Calculated properties

crystal; symmetry; theory; remark; energy relative to the composition-weighted average of ScInO3 and ScGaO3 in their R-3 forms [meV atom⁻¹]
rhombohedral ordered ScIn0.5Ga0.5O3; R-3; WC; doubtful: it includes the strain energy of another functional's geometry; 2.731